[transition-state theory on r2SCAN+rVV10] isolated Cu adatom at an Si-alloyed B-type step edge on Cu(111) (Si in alternate edge sites) (remark: this method missed its lab check on barriers; the added element's arrangement is assumed; only a scale, as the barrier is under 3 kT): k_terrace per path for hopping (T = 250 °C) = 1.9e+11 s⁻¹, k_terrace per path for hopping (T = 400 °C) = 3.2e+11 s⁻¹
[transition-state theory on r2SCAN+rVV10 with PBEsol's prefactor] one adsorbed Rh atom at an A-type step (square microfacet) of Rh(111) with an alternating Rh–Ti step edge (remark: this method missed its lab check on barriers; the slab's magnetism may be an artefact; the added element's arrangement is assumed): k_terrace per path for hopping (T = 25 °C) = 5.6e+08 s⁻¹, k_terrace per path for hopping (T = 100 °C) = 3e+09 s⁻¹, k_terrace per path for hopping (T = 250 °C) = 2e+10 s⁻¹, k_terrace per path for hopping (T = 400 °C) = 5.7e+10 s⁻¹